compound & space group & method & ΔE_f [eV/atom] \\
\hline
trigonal SnGeC & P-3m1, No. 164 & r2SCAN & 0.5 \\